Simulation summary

compound & space group & case & functional & remark & equilibrium activation energy of diffusion by Pd vacancies, from its most stable site (Pd-rich) [eV] & equilibrium activation energy of diffusion by Pd vacancies, from its most stable site (Si-rich) [eV] \\
\hline
Pd2Si & P-62m & Bi impurity, chemical-potential range limited by precipitation of the pure elements or by vacancies forming spontaneously, without other compounds as competing phases & optB86b-vdW on r2SCAN geometries & the same calculation in r2SCAN missed its lab check; this route is in doubt & 5.11 & 1.40 \\